Calculated properties

1. B2 CoAl, vanadium substitutional on aluminum, 1 in 16: r²SCAN average DOS within approximately ±0.4 eV of the Fermi level 0.607 states/eV per atom